Calculated properties

amorphous InGaZnO4 with one O atom replaced by N, O site originally coordinated by Ga (1.82 Å), Zn (2.01 Å) and In (2.11 Å)
functional: DD-PBE0
remark: a learned potential made the glass; not checked against measurements, and a related check on crystals missed; a single hole may be bound too weakly; one site in one model
transition level ε(+/0) measured down from the CBM: 1.09 eV
transition level ε(0/−) measured down from the CBM: 1.63 eV
transition level ε(+/0) measured from the VBM: 2.21 eV
transition level ε(0/−) measured from the VBM: 1.66 eV